DFT results

a-Al2O3 with a surface OH coverage of 7.2 per nm², reaction [C2H5O]* + Ru(tmm)(CO)3 → [C2H5O]Ru(tmm)(CO)2* + CO (Ru(tmm)(CO)3 = tricarbonyl(trimethylenemethane)ruthenium) at a full inhibitor layer of ethanol (bound by EtOH + OH* → C2H5O* + H2O; 5.4 per nm²), 1.11 nm² cell
functional: r2SCAN+rVV10
remark: one patch of a glass that a learned potential made; the slab has a lower form
r‡(Ru–O) for the reacting atoms: 3.62 angstrom
r‡(Ru–C) for the reacting atoms: 3.13 angstrom

amorphous SiO2 with 4.1 OH per nm², reaction Ru(chd)(CO)3 → Ru(chd)(CO)2* + CO (Ru(chd)(CO)3 = tricarbonyl(1,3-cyclohexadiene)ruthenium) at a full inhibitor layer of bis(dimethylamino)dimethylsilane (bound by SiMe2(NMe2)2 + H* → SiC4H12N* + C2H7N; 2.1 per nm²), 1.45 nm² cell
functional: r2SCAN+rVV10
remark: one patch of a glass that a learned potential made; the slab has a lower form
r‡(Ru–O) for the reacting atoms: 2.90 angstrom
r‡(Ru–C) for the reacting atoms: 3.07 angstrom

Cu2O(100) with 5.6 bridging OH per nm² (a model of copper's native oxide), reaction Ru(tmm)(CO)3 → Ru(tmm)(CO)2* + CO (Ru(tmm)(CO)3 = tricarbonyl(trimethylenemethane)ruthenium) at a full inhibitor layer of bis(dimethylamino)dimethylsilane (bound by SiMe2(NMe2)2 + H* → SiC4H12N* + C2H7N; 1.4 per nm²), 1.43 nm² cell
functional: r2SCAN+rVV10
r‡(Ru–O) for the reacting atoms: 2.85 angstrom
r‡(Ru–C) for the reacting atoms: 3.18 angstrom

bare Ru(0001), reaction RuO4 → RuO3* + O* at a full inhibitor layer of N,N-dimethylaniline (bound by PhNMe2 → C8H10N* + ½ H2; 1.9 per nm²), less one molecule per cell,, 1.57 nm² cell
functional: r2SCAN+rVV10
remark: an unconfirmed saddle
shorter active Ru-O distance in the transition state: 2.04 angstrom
longer reacting Ru-O distance at the transition state: 2.38 angstrom

wz-CoO(0001) with 5.7 bridging OH nm⁻², as a model of the native oxide on cobalt, reaction [C2H3O2]* + Ru(tmm)(CO)3 → [C2H3O2]Ru(tmm)(CO)2* + CO (Ru(tmm)(CO)3 = tricarbonyl(trimethylenemethane)ruthenium) at a full inhibitor layer of acetic acid (bound by AcOH + OH* → C2H3O2* + H2O; 5.7 per nm²), less one molecule per cell,, 1.40 nm² cell
functional: r2SCAN+rVV10
remark: an unconfirmed saddle
r‡(Ru–O) for the reacting atoms: 2.69 angstrom
r‡(Ru–C) for the reacting atoms: 2.85 angstrom

a-HfO2 with a surface OH coverage of 6.7 per nm², reaction [C2H3O2]* + Ru(tmm)(CO)3 → [C2H3O2]Ru(tmm)(CO)2* + CO (Ru(tmm)(CO)3 = tricarbonyl(trimethylenemethane)ruthenium) at a full inhibitor layer of acetic acid (bound by AcOH + OH* → C2H3O2* + H2O; 6.7 per nm²), less one molecule per cell,, 1.19 nm² cell
functional: r2SCAN+rVV10
remark: an unconfirmed saddle; one patch of a glass that a learned potential made
r‡(Ru–O) for the reacting atoms: 2.74 angstrom
r‡(Ru–C) for the reacting atoms: 2.73 angstrom

clean Pt(111) surface, reaction [C2H5O]* + Ru(tmm)(CO)3 → [C2H5O]Ru(tmm)(CO)2* + CO (Ru(tmm)(CO)3 = tricarbonyl(trimethylenemethane)ruthenium) at a full inhibitor layer of ethanol (bound by EtOH → C2H5O* + ½ H2; 4.2 per nm²), less one molecule per cell,, 1.67 nm² cell
functional: r2SCAN+rVV10
r‡(Ru–O) for the reacting atoms: 2.29 angstrom
r‡(Ru–C) for the reacting atoms: 2.83 angstrom

a-Si3N4 with 4.3 NH2/nm² and 4.3 NH/nm², reaction [C2F3O2]* + Ru(tmm)(CO)3 → [C2F3O2]Ru(tmm)(CO)2* + CO (Ru(tmm)(CO)3 = tricarbonyl(trimethylenemethane)ruthenium) at a full inhibitor layer of CF3COOH (bound by CF3COOH + NH2* → C2O2F3* + NH3; 3.4 per nm²), less one molecule per cell,, 1.16 nm² cell
functional: r2SCAN+rVV10
remark: an unconfirmed saddle; one patch of a glass that a learned potential made; the slab has a lower form
r‡(Ru–O) for the reacting atoms: 2.74 angstrom
r‡(Ru–C) for the reacting atoms: 2.87 angstrom

hydroxylated m-ZrO2(-111), bridging OH coverage 4.5 nm⁻², reaction Ru(tmm)(CO)3 → Ru(tmm)(CO)2* + CO (Ru(tmm)(CO)3 = tricarbonyl(trimethylenemethane)ruthenium) at a full inhibitor layer of aniline (bound by aniline + OH* → C6H6N* + H2O; 2.3 per nm²), 1.33 nm² cell
functional: r2SCAN+rVV10
r‡(Ru–O) for the reacting atoms: 2.91 angstrom
r‡(Ru–C) for the reacting atoms: 2.47 angstrom

amorphous WO3 surface bearing 4.1 OH groups per square nanometer, a model of the native oxide on W metal, reaction [C2H3O2]* + Ru(tmm)(CO)3 → [C2H3O2]Ru(tmm)(CO)2* + CO (Ru(tmm)(CO)3 = tricarbonyl(trimethylenemethane)ruthenium) at a full inhibitor layer of acetic acid (bound by AcOH + OH* → C2H3O2* + H2O; 3.4 per nm²), less one molecule per cell,, 1.46 nm² cell
functional: r2SCAN+rVV10
remark: an unconfirmed saddle; one patch of a glass that a learned potential made
r‡(Ru–O) for the reacting atoms: 2.63 angstrom
r‡(Ru–C) for the reacting atoms: 2.76 angstrom